DFT results

- rhombohedral ordered Rb0.8K0.2H (space group R-3m, rhombohedral): HISS (remark: doubtful) hole mass (harmonic mean over directions) 1.020 m_e
- YScSb2 (space group Pmmn), (010) surface, 12.0 Å film: MGGAC work function 4.18 eV
- TaIrGe (space group F-43m): HSE06 calculated smallest direct gap 2.499 eV
- (11-20) trigonal Cd1 Na2 S1 Te1 surface (space group P3m1, trigonal), 9.1 Å thick layer: r2SCAN+SOC ionization energy 4.73 eV
- (001) orthorhombic Al8 Ir2 W1 surface (space group Immm, orthorhombic), 16.5 Å thick layer: r2SCAN+SOC work function 4.79 eV
- cubic Ag1 Cu4 Sn1 (space group F-43m, cubic): LDA density of states within about 0.4 eV of the Fermi level 0.369 states/eV per atom
- YHfSb (space group P4/nmm), (001) surface, 8.1 Å film: TM work function 2.28 eV
- triclinic O12 Se4 Te1 Ti1 (space group P-1, triclinic): r2SCAN volume 15.1 Å³ per atom
- hexagonal S1 Ti1 (space group P6_3/mmc, hexagonal), Ag at the Ti position, sublattice concentration 1/18: HSE06 substitution energy 3.67 eV
- YbAu3 (space group Pmmn), (001) surface, 10.4 Å film: HSE06 (remark: doubtful: it includes the strain energy of another functional's geometry) surface energy 0.80 J/m²
- monoclinic Na2 O13 Ti6 (space group C2/m, monoclinic), neutral O vacancy defect (site 1 of 7), periodic cell with 42 atoms: PBEsol calculated widest gap near the Fermi level 2.860 eV, calculated gap between filled and empty levels 0.066 eV; vs measured: undoped Na2 O13 Ti6 (C2/m): band gap 3.5 eV (powder)
- monoclinic Au2 Cr1 Pd3 (space group P2/m, monoclinic), Fe at the Cr position, sublattice concentration 1/4: PBEsol substitution energy 0.14 eV
- triclinic Mo3 Se5 Te3 Ti1 (space group P1, triclinic), neutral Mo vacancy defect (site 1 of 3), periodic cell with 24 atoms: vdW-DF-cx density of states within about 0.4 eV of the Fermi level 0.673 states/eV per atom
- Np1 O5 Se1, N at the O position (site 3 of 3) in a sheet, N doping level: 5%: HSEsol calculated gap between filled and empty levels 2.393 eV, net spin moment of the cell 3 μB, largest spin moment on one atom 1.114 μB
- monoclinic As2 B1 Ga2 Sb1 (space group Cm, monoclinic), Zn at the B position, sublattice concentration 1/5: MS2 (remark: doubtful: it includes the strain energy of another functional's geometry) substitution energy -0.01 eV
- monoclinic Ca1 Nb1 O7 Si2 (space group C2, monoclinic), neutral O self-interstitial, periodic cell with 33 atoms: r2SCAN+SOC density of states within about 0.4 eV of the Fermi level 0.382 states/eV per atom